Calculated properties

crystal, space group, theory, remark, highest optical phonon frequency at Γ [cm^-1]
C3H6N8O6, No. 2, rVV10, without LO-TO splitting, 3484
ZrPo, No. 194, PBEsol, without LO-TO splitting, 182
Mg2LiAlSe4, No. 121, HSE06, without LO-TO splitting, 366
Ni7Pd2, No. 189, r2SCAN, doubtful: the result may have an error that comes from the set-up or the analysis; without LO-TO splitting, 272
V8Ir, No. 139, PET-OMat-S (machine-learned potential), without LO-TO splitting, 324
VMnCoNi, No. 47, MACE-MPA-0 (machine-learned potential), without LO-TO splitting, 277
Cu2HgHfS3Se, No. 8, PET-OMAD-S (machine-learned potential), without LO-TO splitting, 359
Ti2MnPt2CuIn2, P-4m2, r2SCAN, doubtful; without LO-TO splitting, 219